DFT results

Formula, System, Method, Remark, Result
"slab model of the orthorhombic Pca21 ZrO2 (101) surface (free-standing, 12 cation layers)", "c as the polar axis, 1×2 slab, 1 O²⁻ removed from the negative side and placed on the positive side in each 74 Å² cell", r²SCAN+rVV10, "not checked against measurements; rough, as the bare film leaves this phase", "energy change ΔE on adding charges to the faces of the bare film, per pair (negative if exothermic) -1.169 eV"
Pmn21-HfO2 (polar orthorhombic) as a freestanding (011) slab 5 cation layers thick, "indexed on a 3.4 × 5.1 × 3.8 Å cell, with 4 H2O taken up on each face per 43 Å² cell, faces named by its polarization as cut", one-shot HSE06 on r²SCAN+rVV10 orbitals and geometries, "the same calculation in r2SCAN+rVV10 missed its lab check; the film left that phase as it relaxed, and what it became depends on the search; rough, as the bare film leaves this phase", ΔE_ads per H2O vs. the bare slab (exothermic if negative) -0.941 eV
"slab model of the orthorhombic Pca21 Hf0.5Zr0.5O2 (001) surface (free-standing, 2 cation layers)", "polar axis c, Hf and Zr in alternate planes, 1×2 cell, with 1 × (O²⁻ added on the positive face and O²⁻ taken off on the negative face) per 53 Å² cell, faces named by its polarization as cut", PBEsol on r²SCAN+rVV10 geometries, "not checked against measurements; the film left that phase as it relaxed, and what it became depends on the search; rough, as the bare film leaves this phase", "energy change ΔE on adding charges to the faces of the bare film, per pair (negative if exothermic) -1.240 eV"